Computed values

At the r2SCAN meta-GGA level, rosiaite-type NiSb2O6 in P-31m (at 3 GPa) shows a magnetization M of 0.22 μ_B/atom.
At the TASK level, EuFCl in P4/nmm shows a magnetization M of 2.33 μ_B/atom.
According to WC, B2 CoTi in Pm-3m, #221 has a magnetization M of 0.40 μ_B/atom.
At the DFT (PBEsol) level, Co8TaY3 in R3m, #160 shows a magnetization M of 0.43 μ_B/atom.
At the r2SCAN meta-GGA level, FeLaO3 in R-3c, #167 (spin spiral, turn angle 90°) shows a magnetization M of 0.00 μ_B/atom. When FeLaO3 (orthorhombic perovskite, Pnma) is measured, the saturation moment per atom is 0.0088 μB (single crystal, in a saturating field, weak ferromagnetic moment of canted antiferromagnet, bulk).
According to DFT (PBEsol), Ni3Sn-type InNi3 (at p = 8 GPa) has a magnetization M of 0.11 μ_B/atom.
At the HSE06 hybrid DFT level, Co3Rh in P-6m2, #187 (with the lattice vectors of FeCo3) shows a magnetization M of 1.58 μ_B/atom.
At the SOGGA level, Ni13Pd3 in P-6m2, #187 (at p = 10 GPa) shows a magnetization M of 0.55 μ_B/atom.
According to DFT-LDA, NiRbF6 in R-3m, #166 (with the lattice vectors of RbPdF6) has a magnetization M of 0.12 μ_B/atom.
According to r2SCAN meta-GGA, Cr3GaN in Cmcm (on the lattice of Ti3GaN) has a magnetization M of 1.85 μ_B/atom.
At the HSE06 hybrid DFT level, wolframite-type WNiO4 (under biaxial strain of +2% in the (010) plane, other dimensions fixed) shows a magnetization M of 0.33 μ_B/atom.
According to TASK, IrRb4S4 in C2/m, #12 (remark: not the ground state) has a magnetization M of 0.33 μ_B/atom.
According to optB86b-vdW+U, Mn2GeCl6 in C2/m, #12 (UUDD spin arrangement) has a magnetization M of 0.00 μ_B/atom.
According to HSE06 hybrid DFT, CoFeMn2C4 in I-4, #82 has a magnetization M of 0.58 μ_B/atom.
According to HSE06 hybrid DFT, CrMn2Te6 in C2/m, #12 has a magnetization M of 0.98 μ_B/atom.
At the MS-PBEl level, PtMn2Cr in Fm-3m, #225 (remark: doubtful) shows a magnetization M of 1.30 μ_B/atom.
According to HSE06 hybrid DFT, TiScPbBaO6 in F-43m, #216 has a magnetization M of 0.10 μ_B/atom.
According to DFT-LDA, Au3Mo in Pmmn, #59 has a magnetization M of 0.16 μ_B/atom.
According to DFT-LDA, CuCoC4N4Se4 in I-4 has a magnetization M of 0.29 μ_B/atom.
According to r2SCAN+SOC, RhNi5MnTa in Pmmm, #47 has a magnetization M of 0.67 μ_B/atom.
According to mBJ, Ni2SiO4 in Fd-3m (-1.5% uniaxial strain along [111]) has a magnetization M of 0.57 μ_B/atom.
According to OFR2, Al2Rh4MnCr in P4/mmm, #123 has a magnetization M of 0.88 μ_B/atom.
According to HSE06 hybrid DFT, Ba4ZrSn2RuO12 in R-3m has a magnetization M of 0.10 μ_B/atom.
According to DFT (PBEsol), GaCoRhTi in F-43m, #216 has a magnetization M of 0.22 μ_B/atom.